PBE+D3 run on SrAl2Si2 (P-3m1, No. 164), (11-20) surface, slab thickness = 12.5 Å finished: ionization potential = 3.5 eV
DFT-PBEsol run on NbSiC2 (R3m, No. 160), (11-20) surface, slab thickness = 6.4 Å finished: ionization potential = 4.2 eV
DFT-HSE06 run on ScSbTe3, 2D slab finished: ionization potential = 5.4 eV
DFT-PBE run on Ga2BAs3 (Cm, No. 8), neutral interstitial B, supercell of 30 atoms finished: calculated width of the largest electronic gap close to EF = 0.401 eV, calculated energy of the lowest unoccupied state relative to the highest occupied state = 0.000 eV
DFT-r2SCAN run on niobium tetrabromide (C2/m, No. 12), Te replacing Br (site 3 of 3), 12.5% Te-doped finished: total spin moment ms of the cell = 1 μ_B, maximum site-projected spin moment = 0.417 μ_B
WC run on Mg2AuCd (Fm-3m), (110) surface, 4.7 Å film (remark: doubtful: it includes the strain energy of another functional's geometry) finished: surface formation energy = 0.8 J/m^2
DFT-PBE run on zincblende gallium arsenide (F-43m, No. 216), (110) surface, slab thickness = 16.0 Å finished: electron affinity = 3.9 eV [measured: electron affinity 4.07 eV (single crystal, (110) face, photoelectric threshold minus gap)]
DFT-PBE run on BiSbSeS2, 2D slab finished: mixing energy relative to isostructural BiSbS3 and BiSbSe3 sheets = -1.112 meV/atom
r2SCAN+rVV10 run on ferroelectric lithium tantalate, (11-20) surface, slab thickness = 5.2 Å finished: ionization potential = 6.6 eV
DFT-PBE run on wurtzite boron nitride, neutral Li interstitial, +1.5% biaxial strain in the (0001) plane, 48-atom supercell finished: maximum host-atom displacement Δr_max = 0.115 angstrom
WC run on Ga2Al2GeO8 (C2/m, No. 12), (001) surface, slab thickness = 7.6 Å (remark: doubtful: it includes the strain energy of another functional's geometry) finished: surface formation energy = 1.6 J/m^2
DFT-PBEsol run on HfZrGe4Si2O16 (C2/m, No. 12) finished: orientationally averaged effective hole mass (harmonic average) = 1.670 m₀, mixing energy relative to HfGe2SiO8 and ZrGe2SiO8 in the P2/m structure = 0.226 meV/atom
r2SCAN+D3(BJ) run on VMo3Te2S6 (Pm, No. 6) finished: calculated band gap Eg = 0.0 eV
PET-MAD-S 1.6 (machine-learned potential) run on Pb2SSe (P3m1) finished: bulk modulus B0 = 20 GPa
DFT-PBE run on Ni2GaAs (Pmn2_1, No. 31) finished: E_f = -0.3 eV/atom
PBE+D4 run on InGa3C6N12 (R3, No. 146) finished: calculated band gap Eg = 1.9 eV